Calculations on the reaction Ni(CH2CHCH2)* + H* → Ni* + CH3CHCH2* on Ni-terminated δ-Ni2Si(100) (axes b < a < c) with RPBE//rev-vdW-DF2 (remark: this method puts whole depositions too far uphill) yield a ΔrE for separately adsorbed species of -0.45 eV.

Calculations on the reaction N-H* + MoCl5 → N-MoCl4* + HCl on amorphous Si3N4 with 4.3 NH2 and 4.3 NH per nm² (1.16 nm² cell) with HSE06-D3(BJ)//r²SCAN+rVV10 (remark: not checked against measurements; its edge-sharing tetrahedra may be unusually reactive; one patch of a glass that a learned potential made; the slab has a lower form) yield a reaction energy including product desorption, relative to the separated reactants of -0.89 eV and an energy of the separated products relative to the separated reactants, with surface annealing of -1.24 eV.

Calculations on the reaction RuF5* + Al* → RuF4* + AlF* on Al-terminated RuAl(100) with optB88-vdW//rev-vdW-DF2 (remark: this method puts whole depositions too far uphill) yield a ΔrE for separately adsorbed species of -1.91 eV.

With optB88-vdW//r²SCAN+rVV10, we obtain for the reaction MoO2Cl2 → MoO2Cl2* (between the inhibitors) at a full inhibitor layer of 1-hexyne (bound by BuCCH → C6H9* + ½ H2; 5.9 per nm²), less one molecule per cell, on clean molybdenum (110) surface (slab cell with a surface area of 1.54 nm²) (remark: not checked against measurements) a reaction energy from the separated reactants to the adsorbed products of -2.47 eV.

With r²SCAN+rVV10//rev-vdW-DF2, we obtain for the reaction MoO(OH)* → MoO* + OH* on Si-terminated Mo5Si3(110) (remark: this method puts whole depositions too far uphill) a ΔrE for separately adsorbed species of 0.26 eV.

Calculations on the surface step TaF5* + H* ⟶ TaF4* + HF* on Al3Ta(110) terminated by Al with optB88-vdW//rev-vdW-DF2 (remark: this method puts whole depositions too far uphill) yield a ΔrE for separately adsorbed species of 1.32 eV.

Calculations on CCH2CH2C(ads) → CCH2CHC(ads) + H(ads) on the Ir(111) surface with rev-vdW-DF2 (remark: not checked against measurements) yield a ΔrE for separately adsorbed species of 0.28 eV.

With r²SCAN+rVV10, we obtain for the reaction Al-O + NH3 → Al-NH2 + H-O of one molecule with one Al-O bond in non-crystalline Al2O3 (minimum encountered when sampling such bonds) (remark: this method missed its lab check on reaction energies; a learned potential made the glass; the search is unsure in glasses with a metal; the attacked bond doesn't fully break) an energy of the product minus that of the free molecule plus the empty glass of -0.24 eV.

With r²SCAN+rVV10, we obtain for the reaction HfCp(NMe2)3 → C11H22HfN3* + H* (by C-H scission; HfCp(NMe2)3 = (cyclopentadienyl)tris(dimethylamido)hafnium) at a full inhibitor layer of butanal (bound by butanal → C4H7O* + ½ H2; 3.8 per nm²) on clean ruthenium (0001) surface (slab cell with a surface area of 1.57 nm²) (remark: not checked against measurements; a product has no bond to the surface, and might desorb) a reaction energy from the separated reactants to the adsorbed products of -0.19 eV.

Calculations on the reaction RuF4* → RuF3* + F* on Ru/Si-terminated CsCl-type RuSi(110) with rev-vdW-DF2 (remark: this method puts whole depositions too far uphill) yield a ΔrE for separately adsorbed species of -0.65 eV.

With PBE0-D3(BJ) on r²SCAN+rVV10 geometries, we obtain for the reaction Si-O + HF → Si-F + H-O of one molecule with one Si-O bond in non-crystalline Al2SiO5 (at one 1.57 Å bond between the attacked Si (bonded to 4 O) and the leaving O (bonded to 1 Si and 1 Al, bond angle 121°), selected for its low transition state) (remark: the same calculation in r2SCAN+rVV10 missed its lab check on reaction energies; a learned potential made the glass; other bonds change too; the search is unsure in glasses with a metal; the attacked bond doesn't fully break) an energy of the product minus that of the free molecule plus the empty glass of -0.54 eV.

Calculations on the reaction cyclo[CCHCHCHCH]* → cyclo[CCCHCHCH]* + H* on Mo/Si-terminated tetragonal MoSi2(110) with rev-vdW-DF2 (remark: not checked against measurements) yield a ΔrE for separately adsorbed species of -0.57 eV.